We ran EAM (force field) on tetragonal WPtAu in P4/nmm, no. 129 (remark: doubtful: it relaxed to a cell whose proportions differ from the given one's by over 8%; without LO-TO splitting) and found that its highest zone-center phonon is 168 cm⁻¹.
We ran DFT (PBEsol) on Mn at the Co position in monoclinic Ir2Co in C2/m, no. 12 (25% Mn) and found that its lattice constant a is 9.623 Å, its lattice constant b is 2.681 Å, its lattice constant c is 6.231 Å, its mean distance from the doped site to its 12 nearest neighbours is 2.621 Å and its change in volume per atom is 0.169 %.
We ran DD-RSH-CAM on triclinic Ag4Te11SI4 in P1, no. 1 (close pair) and found that its calculated widest gap near the Fermi level is 1.893 eV and its calculated gap between filled and empty levels is 1.893 eV.
When rhombohedral KCd4As3 in R-3m, no. 166 is calculated with DFT (PBEsol), the density of states within about 0.4 eV of the Fermi level is 0.087 states/eV per atom.